Calculated properties

With r2SCAN, we obtain for CsIBr6 (space group R-3m) (remark: doubtful) an electron effective mass of 0.45 electron masses.

With vdW-DF-cx, we obtain for HfTeH2 (space group R3m) (remark: without LO-TO splitting) a highest zone-center phonon of 1297 cm⁻¹.

With r2SCAN, we obtain for TaV4Mo3 (space group P4/mmm) a volume of 14.6 Å³ per atom.

With rMS-RPBEl, we obtain for Ti2HfC3 (space group Immm) a density of states within about 0.2 eV of the Fermi level of 0.138 states/eV per atom.

With PBEsol, we obtain for LaRhGa3 (space group Fmm2) a lattice constant a of 6.075 Å, a lattice constant b of 6.061 Å, a lattice constant c of 10.47 Å, a density of 7.766 g/cm³, a mean distance to the nearest neighbour of 2.596 Å and a mean distance from Rh to its 5 nearest neighbours of 2.463 Å.

Calculations on AgIn2AsTe2 (space group I-4m2) with mBEEF yield a volume of 32.1 Å³ per atom.

With WC, we obtain for Ag2ZnSnS4 (space group I-42m) (+1.5% biaxial strain in the (001) plane, other dimensions held) an energy relative to the unstrained cell of 4.088 meV/atom and a mean in-plane stress, positive in tension of 1.855 GPa.

Calculations on ordered Zr0.25Ti0.75Si (space group Cm) with PBEsol (remark: doubtful: it relaxed to a cell whose proportions differ from the given one's by over 8%) yield a calculated band gap of 0.00 eV.